DFT results

CsPbCl$_{2}$Br (P4/mbm, No. 127), (101) facet, 9.4 Å film by N12-SX => ionization potential 6.33 eV
SrBiO$_{2}$Br (P2$_{1}$/m, No. 11), (010) facet, 8.5 Å film by r²SCAN => ionization potential 5.93 eV
Zn$_{2}$WO$_{4}$ (C2/c, No. 15), (001) facet, 6.5 Å film by HSE (remark: doubtful: the cells may differ in a second way, such as a distortion that only some of them made, so their differences needn't come from the stated change) => ionization potential 5.53 eV
ScCuSnS$_{3}$ (Cmc2$_{1}$, No. 36), (110) facet, 7.2 Å film by r²SCAN => ionization potential 5.21 eV
Mg$_{2}$ZnS$_{2}$Se (Cmc2$_{1}$, No. 36), (100) facet, 6.0 Å film by TM => ionization potential 5.77 eV
Ge6SiC (R3m), (11-20) surface, 9.5 Å film by r2SCAN+SOC => ionization potential 4.75 eV
Hg3Zn2Te5 (C2), (100) surface, 5.0 Å film by GGA-PBEsol => ionization potential 5.04 eV
PdGeS3 (Cmc21), sheet, 3 layers by r2SCAN+rVV10 (remark: doubtful: the cell may not be fully relaxed) => ionization potential 5.64 eV
MgHf$_{2}$O$_{5}$ (Cmcm, No. 63), (001) facet, 5.2 Å film by optB88-vdW => ionization potential 5.53 eV
SrScAgSSe2 (Cmcm), (110) surface, 7.7 Å film by MS1 => ionization potential 4.94 eV
RhNbO$_{4}$, (001) thin film, about 13 Å thick (on the ordered crystal's own axes), with Se for the outermost O by TM => ionization potential 5.39 eV
InGa$_{4}$AsSb$_{4}$ (R3m, No. 160), (11-20) facet, 4.3 Å film by GGA-PBEsol => ionization potential 4.93 eV